Simulation summary

Crystal; Case; Method; Remark; Minimum energy thermochemically required for the reaction at 0 K [eV]
gas-phase dissociative ionization e⁻ + InH2(SMe) → InH(SMe)⁺ + H + 2 e⁻; -; CCSD(T)//ωB97X-D3(BJ); not checked against measurements; 9.70
the gas-phase dissociative ionization e⁻ + BMe(OiPr) → B(OiPr)⁺ + CH3 + 2 e⁻; -; ωB97M-V//ωB97X-D3(BJ); not checked against measurements; 10.91
gas-phase electron-impact dissociative ionization C3H6 + e⁻ → H⁺ + CH3CHCH + 2e⁻; parent molecule: propene; ωB97M-V//ωB97X-D3(BJ); -; 18.19
gas-phase dissociative electron attachment e⁻ + TiCpBr → TiBr⁻ + Cp; -; ωB97M-V//ωB97X-D3(BJ); not checked against measurements; 3.40
the gas-phase dissociative ionization e⁻ + InH2(OSiMe3) → InH(OSiMe3)⁺ + H + 2 e⁻; -; r²SCAN-D4//ωB97X-D3(BJ); not checked against measurements; 9.59
electron-attachment-induced dissociation of gaseous PdH into H⁻ and a neutral palladium atom; -; B2GP-PLYP-D3(BJ)//ωB97X-D3(BJ); not checked against measurements; 1.64
O atom elimination from MoO3 upon gas-phase electron capture to leave the MoO2⁻ anion; -; r²SCAN-D4//ωB97X-D3(BJ); not checked against measurements; 4.11
the gas-phase dissociative electron attachment e⁻ + LaCl2(OMe) → LaCl2⁻ + OCH3; -; r²SCAN-D4//ωB97X-D3(BJ); not checked against measurements; 3.55
gas-phase dissociative ionization e⁻ + MoOCl(OMe) → MoOCl + OCH3⁺ (rearranged) + 2 e⁻; -; r²SCAN-D4//ωB97X-D3(BJ); not checked against measurements; 11.44
gas-phase dissociative ionization e⁻ + Rh(acac)3 → Rh(acac)2 + acac⁺ (rearranged) + 2 e⁻; acac: acetylacetonato; r²SCAN-D4//ωB97X-D3(BJ); not checked against measurements; 11.65
gas-phase dissociative electron attachment e⁻ + IrCp(CO)(OH2) → IrCp(OH2)⁻ (as loosely held pieces) + CO; -; PBE0-D3(BJ)//ωB97X-D3(BJ); not checked against measurements; 2.32
gas-phase dissociative electron attachment e⁻ + n-C4H10 → nPr + CH3⁻; parent molecule: butane; PBE0-D3(BJ)//ωB97X-D3(BJ); not checked against measurements; 3.73
F-atom loss on electron ionization of gaseous TiF2 (products: TiF⁺ + F + 2 e⁻); -; ωB97M-V//ωB97X-D3(BJ); not checked against measurements; 13.21
gas-phase ion-pair formation e⁻ + Se(OH)(OiPr) → Se(OH)⁻ + OiPr⁺ (rearranged) + e⁻; -; ωB97M-V//ωB97X-D3(BJ); not checked against measurements; 6.31
Cl⁻/SiCl2(thf) DEA channel (gas phase, SiCl(thf) as the neutral fragment); thf: tetrahydrofuran; r²SCAN-D4//ωB97X-D3(BJ); not checked against measurements; 0.82
the gas-phase dissociative ionization e⁻ + GeI2 → GeI + I⁺ + 2 e⁻; -; B2GP-PLYP-D3(BJ)//ωB97X-D3(BJ); not checked against measurements; 12.98
the gas-phase dissociative electron attachment e⁻ + NHCl2 → NCl2⁻ (as loosely held pieces) + H; -; r²SCAN-D4//ωB97X-D3(BJ); not checked against measurements; 0.95
electron-induced dipolar dissociation of gaseous SbH2(NH2) into SbH2⁺ and NH2⁻; -; CCSD(T)//ωB97X-D3(BJ); not checked against measurements; 10.42
gas-phase dissociative electron attachment e⁻ + GeCl3(Me-amd) → GeCl2(Me-amd)⁻ (rearranged) + Cl; Me-amd: N,N'-dimethylacetamidinato; ωB97M-V//ωB97X-D3(BJ); not checked against measurements; 0.68
polar dissociation of an isolated Ni(CO)3(PH3) molecule to Ni(CO)3⁻ and PH3⁺ by electron impact; -; PBE0-D3(BJ)//ωB97X-D3(BJ); not checked against measurements; 9.49
gas-phase DEA channel Hf(GeH3)Cl3 + e⁻ → HfCl3 + GeH3⁻; -; B2GP-PLYP-D3(BJ)//ωB97X-D3(BJ); not checked against measurements; 1.25
gas-phase ion-pair formation e⁻ + GeCp(OH) → Ge(OH)⁺ + Cp⁻ + e⁻; -; PBE0-D3(BJ)//ωB97X-D3(BJ); not checked against measurements; 8.00
gas-phase dissociative electron attachment e⁻ + LaMe2(OH) → LaMe2⁻ + OH; -; r²SCAN-D4//ωB97X-D3(BJ); not checked against measurements; 4.53
the gas-phase dissociative ionization e⁻ + GeH3(vinyl) → GeH3⁺ + C2H3 + 2 e⁻; -; r²SCAN-D4//ωB97X-D3(BJ); not checked against measurements; 11.52
gas-phase dissociative ionization e⁻ + SbEt2 → SbEt + C2H5⁺ + 2 e⁻; -; B2GP-PLYP-D3(BJ)//ωB97X-D3(BJ); not checked against measurements; 10.15
gas-phase dissociative electron attachment e⁻ + PtHMe3 → PtMe3⁻ + H; -; B2GP-PLYP-D3(BJ)//ωB97X-D3(BJ); not checked against measurements; 0.34
the gas-phase ion-pair formation e⁻ + BEt2 → BEt⁺ (rearranged) + C2H5⁻ + e⁻; -; CCSD(T)//ωB97X-D3(BJ); not checked against measurements; 11.82
dissociative electron attachment to gas-phase OsO2F2 yielding F⁻ and OsO2F; -; PBE0-D3(BJ)//ωB97X-D3(BJ); not checked against measurements; 0.13
dipolar dissociation (DD) channel e⁻ + SnBr4 → Br⁻ + [SnBr3]⁺ + e⁻ (gas phase); -; CCSD(T)//ωB97X-D3(BJ); not checked against measurements; 7.93
dissociative electron attachment to gas-phase Si(CF3)Cl3 yielding Cl⁻ and Si(CF3)Cl2; -; CCSD(T)//ωB97X-D3(BJ); not checked against measurements; 1.23
the gas-phase dissociative electron attachment e⁻ + TaCl4(OMe) → TaCl3(OMe)⁻ + Cl; -; r²SCAN-D4//ωB97X-D3(BJ); not checked against measurements; 2.61
Cl atom elimination from GaCl2(AsH3) upon gas-phase electron capture to leave the GaCl(AsH3)⁻ anion; -; B2GP-PLYP-D3(BJ)//ωB97X-D3(BJ); not checked against measurements; 2.03